formula; symmetry; theory; hyperbolic bandwidth [eV]; mean interband ε″ (800–2500 nm)
intermetallic Nb3WMo8; Immm; r2SCAN; 0.00; 32
C2 Hf4 Sn1 Te1; P-6m2; r2SCAN; 0.00; 29
ruthenium boride Ru7B3; P63mc; r2SCAN; 0.00; 88
intermetallic Ni5Cu2Zn; I4/mmm; r2SCAN; 0.00; 52
intermetallic Ca2Pd3ZnSn4; P-4m2; r2SCAN; 0.00; 28
SrLa2Pt; R3m; r2SCAN; 0.00; 33
intermetallic Sc4Zn3Sn; R-3m; r2SCAN; 0.00; 23
As1 Sb1 Sr1; Cmm2; r2SCAN+rVV10; 0.24; 26
intermetallic Co2NiAl4; R-3m; r2SCAN; 0.00; 34
intermetallic Mg5Ag6; Immm; r2SCAN; 0.00; 45
intermetallic NaPd3Sn2; P6mm; r2SCAN; 0.00; 27
intermetallic MgIn5Ga; P4/mmm; r2SCAN; 0.00; 75
magnesium platinum tin phosphide MgPt7Sn2P2; I4/mmm; r2SCAN; 0.00; 46
intermetallic Sc2Cu2Al; P4/mbm; r2SCAN; 0.00; 34
intermetallic HfZr6Al; P4/mmm; r2SCAN; 0.00; 54
intermetallic Sr2PdSn6; Amm2; r2SCAN; 0.00; 27
Ir1 S2 Se3 Y6; C2/m; r2SCAN; 0.00; 24
intermetallic Nb3W2Mo2; R-3m; r2SCAN; 0.00; 37
intermetallic NbMo4; C2/m; r2SCAN; 0.00; 31
intermetallic BaCu2Ga2; C2/c; r2SCAN; 0.00; 33
intermetallic MgNi3In2; Cmmm; r2SCAN; 0.00; 17
intermetallic Sc2InAl5; Amm2; r2SCAN; 0.00; 40
intermetallic RuRh5Pd2; I4/mmm; r2SCAN; 0.00; 111
intermetallic LaCo2Al9; I41/amd; r2SCAN; 0.00; 49
intermetallic SrCa2Ag2Al7; R-3m; r2SCAN; 0.00; 39
intermetallic Hf2ZrPd2; P4/mbm; r2SCAN; 0.00; 52
intermetallic Pt2NiSn; P4/mmm; r2SCAN; 0.00; 37
LaMg4Si2; P42/mnm; r2SCAN; 0.00; 31
S1 Se1 Ta1; P-3m1; r2SCAN+rVV10; 0.23; 2.1
Sc2Ni2Zn3; C2/m; r2SCAN; 0.00; 42
strontium germanide Sr2Ge3; Cmcm; r2SCAN; 0.11; 19
intermetallic CaSc3Pt4; P4/mmm; r2SCAN; 0.00; 24